crystal & symmetry & system & theory & remark & result & measured \\
\hline
ordered BeSe0.5S0.5 & No. 156 & temperature: 300 & Boltzmann equation in the hybrid HSE06 & - & direction-averaged lattice thermal conductivity κ_lat at room temperature from the HSE06 phonon BTE 75.10 W/m-K; smallest eigenvalue of the HSE06 κ_l tensor at room temperature 56.0 W/m-K; ratio of largest to smallest principal lattice thermal conductivity at room temperature from the phonon Boltzmann equation at the HSE06 level 1.52; HSE06 mean relative line width of the phonon modes at room temperature from the Peierls-Boltzmann equation 0.30 %; relative coherence contribution to the lattice thermal conductivity at room temperature (BTE, HSE06) 0.04 % & - \\
orthorhombic MgGeN2 & - & temperature: 300 & Boltzmann equation in the hybrid HSE06 & - & direction-averaged lattice thermal conductivity κ_lat at room temperature from the HSE06 phonon BTE 67.47 W/m-K; smallest eigenvalue of the HSE06 κ_l tensor at room temperature 65.1 W/m-K; ratio of largest to smallest principal lattice thermal conductivity at room temperature from the phonon Boltzmann equation at the HSE06 level 1.09; HSE06 mean relative line width of the phonon modes at room temperature from the Peierls-Boltzmann equation 0.41 %; relative coherence contribution to the lattice thermal conductivity at room temperature (BTE, HSE06) 0.36 % & - \\
strontium copper oxide SrCu2O2 & No. 141 & temperature: 300 & Boltzmann equation in the hybrid HSE06 & - & direction-averaged lattice thermal conductivity κ_lat at room temperature from the HSE06 phonon BTE 2.38 W/m-K; κ_L along the lowest-κ direction at room temperature (HSE06, BTE) 2.30 W/m-K; ratio of largest to smallest principal lattice thermal conductivity at room temperature from the phonon Boltzmann equation at the HSE06 level 1.11; mean relative phonon linewidth at room temperature (HSE06) 6.9 %; fraction of the lattice thermal conductivity due to wave-like tunneling at room temperature with the HSE06 hybrid functional 15 % & - \\
zeta-V2O5 & C2/m & temperature: 300 & Boltzmann equation in the hybrid HSE06 & - & direction-averaged lattice thermal conductivity κ_lat at room temperature from the HSE06 phonon BTE 4.10 W/m-K; κ_L along the lowest-κ direction at room temperature (HSE06, BTE) 1.97 W/m-K; ratio of largest to smallest principal lattice thermal conductivity at room temperature from the phonon Boltzmann equation at the HSE06 level 3.32; HSE06 mean relative line width of the phonon modes at room temperature from the Peierls-Boltzmann equation 3.19 %; relative coherence contribution to the lattice thermal conductivity at room temperature (BTE, HSE06) 13.54 % & V2O5 (Pmmn): thermal conductivity 4.4 W/(m K) (298 K) \\
AgIn3Sb2Te2 & No. 115 & temperature: 300 & Boltzmann equation in the hybrid HSE06 & k-mesh untested & direction-averaged lattice thermal conductivity κ_lat at room temperature from the HSE06 phonon BTE 3.47 W/m-K; κ_L along the lowest-κ direction at room temperature (HSE06, BTE) 2.31 W/m-K; ratio of largest to smallest principal lattice thermal conductivity at room temperature from the phonon Boltzmann equation at the HSE06 level 1.76 & - \\
strontium nickel oxide Sr6Ni5O15 & No. 155 & temperature: 300 & Boltzmann equation in the hybrid HSE06 & without scattering by spins & direction-averaged lattice thermal conductivity κ_lat at room temperature from the HSE06 phonon BTE 2.04 W/m-K; κ_L along the lowest-κ direction at room temperature (HSE06, BTE) 1.67 W/m-K; ratio of largest to smallest principal lattice thermal conductivity at room temperature from the phonon Boltzmann equation at the HSE06 level 1.67 & - \\
MgSi2P2Cl2 & No. 166 & temperature: 300 & Boltzmann equation in the hybrid HSE06+D3 & - & direction-averaged lattice thermal conductivity κ_lat at room temperature from the HSE06 phonon BTE 26.54 W/m-K; κ_L along the lowest-κ direction at room temperature (HSE06, BTE) 1.60 W/m-K; ratio of largest to smallest principal lattice thermal conductivity at room temperature from the phonon Boltzmann equation at the HSE06 level 24.42; HSE06 mean relative line width of the phonon modes at room temperature from the Peierls-Boltzmann equation 1.10 %; relative coherence contribution to the lattice thermal conductivity at room temperature (BTE, HSE06) 0.00 % & - \\
zinc nickel oxide Zn2NiO4 & No. 91 & temperature: 300 & Boltzmann equation in the hybrid HSE06 & - & direction-averaged lattice thermal conductivity κ_lat at room temperature from the HSE06 phonon BTE 14.71 W/m-K; κ_L along the lowest-κ direction at room temperature (HSE06, BTE) 14.06 W/m-K; ratio of largest to smallest principal lattice thermal conductivity at room temperature from the phonon Boltzmann equation at the HSE06 level 1.14; HSE06 mean relative line width of the phonon modes at room temperature from the Peierls-Boltzmann equation 1.39 %; relative coherence contribution to the lattice thermal conductivity at room temperature (BTE, HSE06) 2.70 % & - \\